MACE-MPA-0+D3(BJ) (machine-learned potential) run on ordered HgS0.6Se0.4 [R3m], biaxial ε_∥ = +2%, (0001) plane finished: E(ε) − E(0) = 5.147 meV/atom, half-trace of the in-plane stress tensor (compression negative) = 1.494 GPa
MACE-MPA-0 (machine-learned potential) run on Li2MnCoP2 [P-4m2], biaxial ε_∥ = +1%, (001) plane finished: E(ε) − E(0) = 1.213 meV/atom, half-trace of the in-plane stress tensor (compression negative) = 1.397 GPa
PET-MAD-S 1.6+D3(BJ) (machine-learned potential) run on BiSb3Se2Te4 [Cm], +2.25% axial strain in the [010] direction finished: E(ε) − E(0) = 2.209 meV/atom, uniaxial stress (tension positive) = 0.987 GPa
MACE-MPA-0 (machine-learned potential) run on Pb2ZrSnO6 [Amm2], biaxial ε_∥ = -2%, (001) plane finished: E(ε) − E(0) = 6.257 meV/atom, half-trace of the in-plane stress tensor (compression negative) = -2.977 GPa
MACE-MPA-0+D3(BJ) (machine-learned potential) run on LiCH3O3 [Pna21], -1% biaxial strain in the (001) plane finished: E(ε) − E(0) = 0.176 meV/atom, half-trace of the in-plane stress tensor (compression negative) = -0.285 GPa
DFT (PBE) run on HfZrO4 [P-4m2], -3% biaxial strain in the (001) plane finished: E(ε) − E(0) = 36.42 meV/atom, half-trace of the in-plane stress tensor (compression negative) = -17.79 GPa
MACE-MPA-0 (machine-learned potential) run on MoReS3Se, freestanding sheet, -0.5% equibiaxial in-plane strain finished: E(ε) − E(0) = 0.948 meV/atom, average in-plane stress (tensile positive) = -0.995 N/m
DFT (PBE) run on InN [F-43m], -1.5% uniaxial strain along [110] finished: E(ε) − E(0) = 1.606 meV/atom, uniaxial stress (tension positive) = -2.137 GPa